Computed values

When Cd3In2F8 (C2/m) is calculated with r²SCAN+rVV10, the electron mass within layers is 0.97 m_e, the electron density of states mass is 0.74 m_e, the effective density of conduction states at 300 K is 1.6e+19 per cm³, the distance to the next conduction band is 1.79 eV, the hole mass is 2.0 m_e and the hole mass within layers is 2.0 m_e.

When VICl (C2/m) is calculated with r²SCAN+U+rVV10, the electron mass within layers is 2.2 m_e, the electron density of states mass is 2.9 m_e, the effective density of conduction states at 300 K is 1.3e+20 per cm³, the distance to the next conduction band of its spin is 0.01 eV, the hole mass is 11 m_e and the hole mass within layers is 10 m_e.

We ran r²SCAN+rVV10 on TlNF (P2_1/c) and found that its electron mass within layers is 1.3 m_e, its electron density of states mass is 2.1 m_e, its effective density of conduction states at 300 K is 7.7e+19 per cm³, its distance to the next conduction band is 0.00 eV, its hole mass is 2.8 m_e and its hole mass within layers is 2.0 m_e.

We ran r²SCAN+rVV10 on PbSnBr4 (C2/m) and found that its electron mass within layers is 0.33 m_e, its electron density of states mass is 0.49 m_e, its effective density of conduction states at 300 K is 8.6e+18 per cm³, its distance to the next conduction band is 0.78 eV, its hole mass is 1.2 m_e and its hole mass within layers is 1.1 m_e.

When HgSnCl4 (C2/c) is calculated with r²SCAN+rVV10, the electron mass within layers is 0.60 m_e, the electron density of states mass is 1.6 m_e, the effective density of conduction states at 300 K is 5.1e+19 per cm³, the distance to the next conduction band is 0.59 eV, the hole mass is 4.2 m_e and the hole mass within layers is 3.6 m_e.

When C18H10FeN6Ni (Pnnm) is calculated with r²SCAN+rVV10, the electron mass within layers is 3.6 m_e, the electron density of states mass is 2.9 m_e, the effective density of conduction states at 300 K is 1.2e+20 per cm³, the distance to the next conduction band is 0.01 eV, the hole mass is 3.5 m_e and the hole mass within layers is 2.3 m_e.

We ran r²SCAN+rVV10 on Gd3BiO4Br4 (Amm2) and found that its electron mass within layers is 7.0 m_e, its electron density of states mass is 7.9 m_e, its effective density of conduction states at 300 K is 5.6e+20 per cm³, its distance to the next conduction band of its spin is 0.01 eV, its hole mass is 2.9 m_e and its hole mass within layers is 2.1 m_e.

When Ag2CdP2S6 (C2/c) is calculated with r²SCAN+rVV10, the electron mass within layers is 0.21 m_e, the electron density of states mass is 0.41 m_e, the effective density of conduction states at 300 K is 6.6e+18 per cm³, the distance to the next conduction band is 0.08 eV, the hole mass is 1.6 m_e and the hole mass within layers is 1.2 m_e.

We ran r²SCAN+U+rVV10 on MgV6O5F19 (P1) and found that its electron mass within layers is 20 m_e, its electron density of states mass is 16 m_e, its effective density of conduction states at 300 K is 1.7e+21 per cm³, its distance to the next conduction band of its spin is 0.02 eV, its hole density of states mass is 17 m_e and its effective density of valence states at 300 K is 1.8e+21 per cm³.

We ran r²SCAN+rVV10 on SnSO4 (Pnma) and found that its electron mass within layers is 1.1 m_e, its electron density of states mass is 1.5 m_e, its effective density of conduction states at 300 K is 4.7e+19 per cm³, its distance to the next conduction band is 0.00 eV, its hole mass is 1.7 m_e and its hole mass within layers is 2.6 m_e.

We ran r²SCAN+rVV10 on NaHgAlCl6 (C2) and found that its electron mass within layers is 0.54 m_e, its electron density of states mass is 0.79 m_e, its effective density of conduction states at 300 K is 1.8e+19 per cm³, its distance to the next conduction band is 2.54 eV, its hole mass is 5.3 m_e and its hole mass within layers is 3.9 m_e.

When MnS2 (C2/m) is calculated with r²SCAN+rVV10, the electron mass within layers is 0.76 m_e, the electron density of states mass is 1.7 m_e, the effective density of conduction states at 300 K is 5.6e+19 per cm³, the distance to the next conduction band of its spin is 0.16 eV, the hole mass is 0.59 m_e and the hole mass within layers is 0.41 m_e.

We ran r²SCAN+rVV10 on CdAsSe2Cl (C2/m) and found that its electron mass within layers is 0.24 m_e, its electron density of states mass is 0.56 m_e, its effective density of conduction states at 300 K is 1e+19 per cm³, its distance to the next conduction band is 0.63 eV, its hole mass is 0.84 m_e and its hole mass within layers is 0.78 m_e.

When Ca2MgBr6 (C2/m) is calculated with r²SCAN+rVV10, the electron mass within layers is 0.38 m_e, the electron density of states mass is 0.41 m_e, the effective density of conduction states at 300 K is 6.7e+18 per cm³, the distance to the next conduction band is 0.24 eV, the hole mass is 1.3 m_e and the hole mass within layers is 3.1 m_e.

When C4H4BrCuO4PS (P2_1/c) is calculated with r²SCAN+rVV10, the electron mass within layers is 38 m_e, the electron density of states mass is 17 m_e, the effective density of conduction states at 300 K is 1.7e+21 per cm³, the distance to the next conduction band of its spin is 0.00 eV, the hole mass is 4.7 m_e and the hole mass within layers is 3.1 m_e.

When KH2SeI (Pmma) is calculated with r²SCAN+rVV10, the electron mass within layers is 0.45 m_e, the electron density of states mass is 0.40 m_e, the effective density of conduction states at 300 K is 6.3e+18 per cm³, the distance to the next conduction band is 0.71 eV, the hole mass is 1.2 m_e and the hole mass within layers is 2.2 m_e.